crystal  space group  system  method  remark  result
Zr2MnRh  No. 123  (110) surface plane, 11.3 Å thick film  DFT-PBEsol  -  N(E) within ~0.2 eV of EF 0.767 states/eV per atom; DOS spin polarization near EF -41.07 %; largest single-site spin moment (m_max) 2.415 Bohr magnetons
MgLaZnIn2  I-4m2  -  MS0  -  N(E) within ~0.2 eV of EF 0.277 states/eV per atom
Co3Al2B2  No. 65  (100) surface plane, 5.8 Å thick film  BEEF-vdW  doubtful: the cells may differ in a second way, such as a distortion that only some of them made, so their differences needn't come from the stated change  N(E) within ~0.2 eV of EF 0.707 states/eV per atom; DOS spin polarization near EF -19.38 %
Zr3Al2O  No. 213  (001) surface plane, 3.7 Å thick film  DFT (r2SCAN)  -  N(E) within ~0.2 eV of EF 0.836 states/eV per atom
CaNi4Sn2  I4/mcm  (101) surface, 8.1 Å film  HSEsol  -  N(E) within ~0.2 eV of EF 0.388 states/eV per atom
TiVN  No. 129  -  DFT-PBEsol  -  N(E) within ~0.2 eV of EF 0.467 states/eV per atom
Co5NiGa6  No. 65  (010) surface plane, 18.1 Å thick film  SOGGA  -  N(E) within ~0.2 eV of EF 0.610 states/eV per atom; DOS spin polarization near EF 11.29 %; largest single-site spin moment (m_max) 0.259 Bohr magnetons
TiPd2In  No. 225  (110) surface plane, 4.5 Å thick film  HISS+SOC  -  N(E) within ~0.2 eV of EF 0.524 states/eV per atom